Simulation summary

Q: What does r2SCAN+rVV10 give for the point defect N_Se (site 1 of 4) in CrSe4Te2W2 (space group P3m1, no. 156) (1 out of 16)?
A: The a-axis length is 3.359 angstrom, the unit cell dimension c is 20.92 angstrom and the ⟨d⟩ from the doped site to its 3 NNs is 2.006 angstrom.

Q: What does HISS give for a (100)-oriented Al3MoRu4 surface (space group I4/mmm, no. 139) (d_slab = 4.2 Å)?
A: The near-Fermi-level density of states (DOS, window half-width ≈ 0.2 eV) is 0.485 states/eV per atom.

Task: estimate the r2SCAN+rVV10 result for a neutral Ga interstitial in Mg14GaSn (space group P4/mmm) (32-atom cell).
Answer: near-Fermi-level density of states (DOS, window half-width ≈ 0.4 eV) 0.363 states/eV per atom

Q: What does HSE06 give for the (110) surface of Ti5Ru4Al (space group P4/mmm) (8.7 Å film) (remark: doubtful: it includes the strain energy of another functional's geometry)?
A: The specific surface energy is 2.55 J/m2.